We ran ωB97M-V/C-PCM//B3LYP-D4 on H3PO4-assisted hydrolysis of the Si–N bond in the silicon nitride cluster model SiF3-NHSiH3 in aqueous solution (extra explicit waters: 3, etchant: 1 M, mechanism: associative) (remark: this method missed its lab check) and found that its free energy of intermediate 1 (adduct) at 25 °C with respect to the separated reactants is 2.9 kJ/mol.

When the rupture of the Si–O bond in the SiF2-O moiety of the SiF2O(SiH2O)2 ring (a cluster mimicking strained SiO2) by H3PO4 in aqueous medium (extra explicit waters: 3, etchant: 1 M, mechanism: associative) is calculated with r2SCAN-D4/SMD//B3LYP-D4 (remark: this method missed its lab check), the free energy of intermediate 1 (adduct) at 25 °C with respect to the separated reactants is 25.9 kJ/mol.